DFT results

rhombohedral MgO2Zn [R-3m], uniaxial [1-100] strain of -1% by PBEsol => wavenumber of the lowest-lying optical phonon at the Brillouin zone centre (negative if imaginary) 159.9 cm⁻¹
trigonal InN6Sc2Y3 [P3m1] by PBE => average volume per atom 13.4 Å3/atom
tetragonal AuBiO2 [P4mm], keeping the AgBiO2 lattice by PBE+D4 => avg. Fermi velocity vF 2.498 10⁵ m/s
tetragonal KO6YZr2 [P4/mmm] by PBEsol => effective mass of electrons 0.51 m_e